Simulation summary

1. film of LaYO3(100) on cubic CdS(110): r²SCAN+rVV10 with HSE06 band edges valence offset (film less substrate) -0.660 eV, conduction offset (film less substrate) 3.59 eV